| Crystal | Space group | Case | Method | Remark | Highest Γ-point phonon frequency [cm-1] | measured |
|---|---|---|---|---|---|---|
| TaWCN | P-6m2 | - | SevenNet-0 (machine-learned potential) | without LO-TO splitting | 604 | - |
| K2GeBr4 | No. 12 | - | r2SCAN meta-GGA | without LO-TO splitting | 149 | - |
| Sr2GeO4 | No. 40 | (010) biaxial strain, ε = -3% | DFT (PBEsol) | without LO-TO splitting | 749 | - |
| LuCuGa | P63/mmc | - | DFT (PBEsol) | without LO-TO splitting | 229 | - |
| TaGaSrS5 | No. 15 | - | SevenNet-l3i5 (machine-learned potential) | without LO-TO splitting | 455 | - |
| NaCl-type TlI | - | same cell size and shape as TlAt | DFT (PBEsol) | without LO-TO splitting | 46 | unstrained TlI (CsCl type, Pm-3m): zone-centre TO phonon 52 cm⁻¹ |
| LuMgNO | No. 51 | - | r2SCAN meta-GGA | without LO-TO splitting | 550 | - |
| Ti2MoAl3 | Cmmm | - | PET-MAD-S 1.6 (machine-learned potential) | without LO-TO splitting | 336 | - |